Task: estimate the r2SCAN ΔSCF on r2SCAN+rVV10 geometries result for a surface Cu atom (bonded to 9 Cu, and to I and Hf of the adsorbate; 0.1 Å above the adsorbate-free surface's top heavy atom; one of 3 alike) beside intact adsorbed HfI4 on clean Cu(111) (adsorption density 1.14 nm⁻²) (remark: its lab check passed, but had no case like this).
Answer: Cu 2p3/2 core-level binding energy relative to EF (calibrated against one experimental peak) 932.72 eV, Cu 2p3/2 BE shift from the substrate signal -0.08 eV, initial-state component of the Cu 2p3/2 binding energy shift with respect to the substrate line -0.15 eV and screening component of the substrate-referenced copper 2p3/2 binding-energy shift 0.07 eV